Simulation summary

We ran HSE06@PBE on an atomically thin sheet of ordered GeSb2Se1.5Te2.5 and found that its calculated widest gap near the Fermi level is 1.017 eV and its calculated gap between filled and empty levels is 1.017 eV.
We ran PBEsol on the (0001) surface plane of Ge (space group No. 194) (12.0 Å film) (remark: doubtful) and found that its surface energy is 0.5 J/m². In experiments on Ge (Fd-3m), the surface energy is 1.06 J/m² ({111} implied).